Bi1 K2 Na1 (P63/mmc) was studied in r2SCAN+rVV10, where its mass per unit volume equals 3.33 g/cm^3, its decomposition energy ΔEd (compound minus competing phases) equals -10 meV atom⁻¹ and its energy of cohesion equals 1.91 eV per atom.

Within r²SCAN, Cu4 Ru3 Sc4 Zn7 (P4/mmm) (ISPIN = 1) is found to have an E_f of -0.27 eV per atom.

Within r2SCAN, under hydrostatic pressure, Ca1 Cu2 S2 (P-3m1) is found to have a hydrostatic bulk modulus of 84 GPa.

CoAs2O6 (P-31m) was studied in r2SCAN+U, where its calculated band gap Eg equals 3.10 eV.

Within r2SCANh, rock-salt magnesium selenide is found to have a calculated smallest valence-to-conduction band separation at the same k-point of 3.99 eV, a mass per unit volume of 4.20 g/cm^3 and a decomposition energy ΔEd (compound minus competing phases) of 11 meV atom⁻¹. When it is measured, the density is 4.2 g/cm³ (rock salt). When MgSe (zinc blende, F-43m) is measured, the band gap is 4.05 eV (300 K).

Within r2SCAN+D4, B1 H7 Zr1 (P63mc) is found to have a total magnetic moment per atom of 0.00 μB/atom.

Within r²SCAN, Cu2 Li4 S3 (P2/c) (ISPIN = 1) is found to have an atomic volume of 17.0 Å³ per atom.

Au1 Ga1 O2 (I41/a) was studied in r2SCAN+rVV10, where its K0 equals 66 GPa.